First-principles data

ScSbO₃ [R3m, rhombohedral] was studied in DD-r2SCANH with spin-orbit coupling, where its DD-r²SCANH Eg(min. direct) − Eg(fundamental) equals 0.07 eV.

SnMo₂F₈ [P-1, triclinic] was studied in HSE06, where its computed VBM–CBM gap equals 3.89 eV.

Within r2SCAN+rVV10, GdIn₁₇Se₉S₉ [P3m1, trigonal] is found to have a volume per atom of 31.7 Å³/atom.

Within r2SCAN, Zn₃TeO₆ (11-20) [R-3, rhombohedral] is found to have an ionization energy of 6.70 eV.

Within PBEsol, KPtP [Pnma] is found to have a density of 6.65 g/cm^3 and a formation energy with respect to competing phases of 134 meV per atom.

InGaN₂ [C222, orthorhombic] was studied in r2SCAN, where its density equals 6.61 g/cm^3, its formation energy with respect to competing phases equals 50 meV per atom and its cohesion energy equals 4.03 eV atom⁻¹.

Ca₃GeSe₃S [Pmn2₁, orthorhombic] was studied in r2SCAN+rVV10, where its ΔHf equals -1.81 eV atom⁻¹.

Mg₄SnGe₁₁Se₂₄ [R3, rhombohedral] was studied in r2SCAN+rVV10, where its density equals 5.01 g/cm^3, its formation energy with respect to competing phases equals 39 meV per atom and its cohesion energy equals 3.51 eV atom⁻¹.

Li2GaAlO4 [R-3m] was studied in r2SCAN, where its ΔHf equals -2.56 eV atom⁻¹.

Within the study of doping limits (r2SCAN, against HSE06's band edges), Ga₂Si₂O₇ [P2₁/c, monoclinic] is found to have an n-type doping limit (E_CBM − EF) of 0.50 eV and a p-type Fermi-level pinning energy above the valence-band maximum of 1.33 eV.

Within r2SCAN, the (101) surface of Ti2Nb3Al2Si2 [Pnma] (remark: on (101), next to Nb and Ti) is found to have a dissociative adsorption barrier of gas-phase CH₄ (r2SCAN) of 0.18 eV, a DFT-r2SCAN reaction barrier for CH₄ dissociation from the adsorbed molecular precursor of 0.50 eV and a r2SCAN transition-state energy for CH₄ dissociation of 0.18 eV.

Within r2SCAN, SrPd₇ [P6₃/mmc, hexagonal] (remark: the magnetic order is undecided) is found to have a magnetization M of 0.13 μB per atom.